Calculated properties

Formula & Case & Functional & Remark & Standard deviation over atoms of the initial-state Zn 1s shift [eV] & Lowest initial-state Zn 1s binding-energy shift (relative to their mean) [eV] & Highest initial-state Zn 1s binding-energy shift (relative to their mean) [eV] \\
\hline
amorphous In-Ga-Zn-O (In:Ga:Zn = 5:1:6) & 36 Zn atoms, non-defective cell, melt-quench realization 3 & r2SCAN meta-GGA & not checked against measurements; a learned potential made the glass & 0.20 & -0.37 & 0.34 \\
amorphous indium zinc oxide with an atomic In:Zn ratio of 1:2 & 48 Zn atoms, non-defective cell, melt-quench realization 1 & r2SCAN meta-GGA & not checked against measurements; a learned potential made the glass & 0.26 & -0.70 & 0.69 \\
amorphous InGaZnO4 of low density (4.75 g/cm³) & 24 Zn atoms, defect-free, quenched sample 4 & r2SCAN meta-GGA & not checked against measurements; a learned potential made the glass & 0.39 & -0.61 & 0.65 \\
amorphous In-Ga-Zn oxide (In:Ga:Zn = 2:2:1) & 14 Zn atoms, defect-free, quenched sample 2 & r2SCAN meta-GGA & not checked against measurements; a learned potential made the glass & 0.25 & -0.29 & 0.45 \\
amorphous indium zinc oxide with an atomic In:Zn ratio of 1:3 & 54 Zn atoms, non-defective cell, melt-quench realization 4 & r2SCAN meta-GGA & not checked against measurements; a learned potential made the glass & 0.30 & -0.48 & 1.20 \\
amorphous In-Ga-Zn-O (In:Ga:Zn = 3:1:2) & 24 Zn atoms, non-defective cell, melt-quench realization 3 & r2SCAN meta-GGA & not checked against measurements; a learned potential made the glass & 0.35 & -0.64 & 0.74 \\